Calculations on the (110) facet of Y4NbN5 (I4) (film 10.6 angstroms in thickness) with r²SCAN yield a vacuum work function of 2.22 eV. Calculations on a La dopant on a Sr site in Sr2WAgO6 (C2/m) (1 in every 6 substituted) with HSE (remark: doubtful: the cells may differ in a second way, such as a distortion that only some of them made, so their differences needn't come from the stated change) yield a density of states N(E) averaged over approximately E_F ± 0.4 eV of 0.003 states/eV per atom. Calculations on Co2GaGe2 (P-3m1) with MACE-MPA-0 (machine-learned potential) yield an incompressibility of 146 GPa. Calculations on the (100) facet of In3P2As (C2) (film 12.6 angstroms in thickness) with HSE yield a mean nearest-neighbour (NN) spacing of 2.552 Å, a film thickness t from the outermost nuclear positions of 11.15 Å and a minimum interatomic distance of 2.515 Å. With r2SCAN+rVV10, we obtain for a Sb dopant on a Sc site in thortveitite-type scandium disilicate (25% Sb substitution) a theoretical widest gap in the density of states around E_F of 3.295 eV and a theoretical HOMO-LUMO gap of 3.295 eV. Calculations on the (001) facet of NiCuTe (P4/nmm) (film 11.5 angstroms in thickness) with HSE03 (remark: doubtful: it includes the strain energy of another functional's geometry) yield a surface energy of 0.43 J/m^2. With HSE, we obtain for the (11-20) surface of LaPdCuGa (R3m) (4.3 Å film) a density of states N(E) averaged over approximately E_F ± 0.2 eV of 0.646 states/eV per atom. With r²SCAN, we obtain for Mg2Zn3S4Se (Imm2) a lattice parameter along the a axis of 3.915 Å, a unit cell dimension b of 3.927 Å and a c-axis lattice parameter of 27.86 Å.